1. Si substituting for Al at the Σ7 (321)[$\bar{1}$11] symmetric tilt grain boundary in CsCl-type RuAl, substitutional at an Al site 1.3 Å from the GB plane, one solute per 1.00 nm²: r²SCAN (remark: not checked against measurements) solute segregation energy, referenced to a substitutional site in bulk RuAl (negative values favour segregation) 0.11 eV
2. Si substituting for Al at the metastable form of the coincidence interface of RuAl(110) with O-terminated α-quartz SiO2(0001), one solute per 1.26 nm² of interface, lattice-matched at 10:6 surface cells with a 0° twist, mismatch strain of 1.1% and -1% taken up by SiO$_2$: GGA-PBEsol (remark: not checked against measurements; an idealized interface, with no sites tried inside the SiO2; the partner has distorted; the clean interface may be only metastable; the interface was relaxed in a higher electronic state) energy of the solute at its most stable segregation site minus that on a substitutional site in bulk RuAl -0.25 eV
3. substitutional S on Al sites at the RuAl(110)/TaN(0001) interface (WC-type TaN, Ta-terminated), substitutional at the Al site under greatest compression, 1.51 nm² per solute, 6:10 supercell matching, rotation 24.7°, in-plane strain in TaN of 1.6% and -0.5%: r²SCAN (remark: not checked against measurements; an idealized interface, with no sites tried inside the TaN) solute segregation energy, referenced to a substitutional site in bulk RuAl (negative values favour segregation) 0.36 eV
4. Cl substituting for Al at the coincidence interface of RuAl(110) with Si-terminated 3C-SiC(111), one solute atom per 1.64 nm², matched at 13:20 surface cells, rotated by 16.1°, SiC strained by 0.8% and -1.3%: GGA-PBEsol (remark: not checked against measurements; an idealized interface, with no sites tried inside the SiC) energy of the solute at its most stable segregation site minus that on a substitutional site in bulk RuAl -2.10 eV
5. Si_Al substitutional defect at the coincidence-site interface of RuAl(110) and TiN(111) with N termination of TiN, one solute per 1.64 nm² of interface, lattice-matched at 13:21 surface cells with a 11.3° twist, mismatch strain of 1.7% and -1.2% taken up by TiN: RPBE (remark: not checked against measurements; an idealized interface, with no sites tried inside the TiN) energy of the solute at its most stable segregation site minus that on a substitutional site in bulk RuAl 0.02 eV